Simulation summary

formula; space group; case; method; result
In2B4As3Sb3; P3m1; -; r2SCAN; density of states within about 0.4 eV of the Fermi energy 0.066 states/eV per atom
monoclinic Sb4O2S2TeSe; Cm; -2% uniaxial strain along [010]; rVV10; "strain energy Es 2.473 meV per atom; axial stress under uniaxial loading (tensile positive) -1.569 GPa"